Calculated properties

Calculations on Si on Al's site next to Ti on Al's site in wurtzite AlN (P63mc) (charge 0, spin 1, about C1 symmetry, nucleus: Al with 4 N at 1.84 to 1.90 Å, 3.16 Å from the atom with the most spin) with DD-PBE0 on HSE06 geometries yield an e²qQ/h of ²⁷Al of -3.64 MHz and an atomic spin population (Voronoi partitioning) of 0.009 electrons.